Calculated properties

Q: What does ωB97X-D3(BJ) give for the transition state of the gas-phase reaction CoCp2 + Si(OCH3)(OSiH3)3 → Co(CH3O)Cp + Si(OSiH3)3(cyclo[CHCHCHCHCH]) (doublet path, step 1 of 2; second reactant: a molecular model of a methoxy group; surface modeled: silica) (remark: another of the model's groups binds in the highest saddle, which may lie too low; spin-contaminated)?
A: The r(Si–C) for the bond made in the reaction is 2.02 Å and the Mayer bond order of the new Si–C bond made by the reaction is 0.78.

Q: What does HSE06 give for interstitial Zn in beta-Si3N4 (space group P63/m) (neutral) (remark: rough, as an atom is too loosely held to be harmonic)?
A: The on-site force constant of Zn along the softest direction is 0.6 eV/Å², the Zn self-force constant in the principal direction of intermediate stiffness is 7.4 eV/Å² and the largest eigenvalue of the on-site force-constant matrix of Zn is 7.4 eV/Å².

Q: What does PBEsol give for Ru on the Ni sublattice at the Σ5 (210)[001] symmetric tilt GB of NiSi2 with the fluorite structure (one solute per 1.30 nm² of boundary area) (remark: not checked against measurements)?
A: The energy of the solute at its most stable segregation site minus that on a substitutional site in bulk NiSi2 is -0.30 eV.

Task: estimate the LAK ΔSCF on r2SCAN geometries result for an O atom (neighbours Zn at 1.87 Å (which has 3 O), Zn at 1.94 Å (4 O), Zn at 1.94 Å (5 O); 3.26 Å from the defect) at an O vacancy holding one H (charge -1; as H on metal; the missing O was bonded to 2 In and 2 Zn; nearest metals Zn at 1.7 Å, Zn at 2.0 Å, In at 2.1 Å, In at 2.1 Å and In at 3.1 Å) in amorphous indium gallium zinc oxide with an atomic ratio of In:Ga:Zn = 1:1:2 (remark: not checked against measurements; a learned potential made the glass; it may ionize in a larger cell; metals trap two of the electrons, and in HSE06 such forms are almost never as stable as charge +1; without the cell's charged background, about 0.2 eV higher per unit of positive charge).
Answer: O 1s BE shift vs. mean O BE of the defect-free film -1.09 eV

Q: What does r2SCAN+rVV10//rev-vdW-DF2 give for the surface step Al(CH3)2Cl* + ZrBr4* → Al(CH3)2BrCl* + ZrBr3* at the Al-terminated (110) facet of D0_23-type ZrAl3 (remark: this method puts whole depositions too far uphill)?
A: The ΔE_r (each adsorbed species calculated separately) is 0.98 eV.

Task: estimate the B3LYP-D4/C-PCM result for the aqueous cleavage of the Si-N bond of Si(NH2)2-NH in the ring Si(NH2)2NH(SiH2NH)3 (a cluster model of silicon nitride) by HF2⁻ (3 further explicit waters, etchant at 1 mol/L, associative path) (remark: this method missed its lab check; probably overstates the barrier, as another protonated group would leave first; ωB97M-V's Si-N barriers are far below those from measured etch rates).
Answer: ΔG at 25 °C from the lower to the upper of the two points defining the ωB97M-V barrier 53.5 kJ/mol

Task: estimate the PBEsol ΔSCF on HSE06 geometries result for an O atom (bonded to 3 Al at 1.79 to 1.82 Å; 2.6 Å from the defect's centre; 5.3 Å into the amorphous Al2O3 from the other interface) at an O vacancy with added N (charge 0; spin moment 1 μB; 5.2 Å into the amorphous Al2O3 from the interface) in a stack of amorphous Al2O3 film on amorphous InGa3Zn2O8 (remark: atoms' shifts narrowly missed their lab check; one small model of the interface; the mean of any spin-split line; includes a wider rearrangement of the stack).
Answer: ΔE_B(O 1s) relative to the same atom in the defect-free system -0.15 eV

Q: What does rev-vdW-DF2 give for a bilayer of GaSe-type Ga2SSe (S-Ga-Ga-Se from the bottom) on PtSe2 in AbC AbbA stacking (sites lettered from the bottom, anions in capitals, strained to a common lattice) (remark: not checked against measurements)?
A: The change in electrostatic potential from the bottom vacuum to the top vacuum is 394.3 mV, the wavenumber of the rigid-layer shear mode is 17.3 1/cm and the rigid-layer breathing mode frequency is 23.4 1/cm.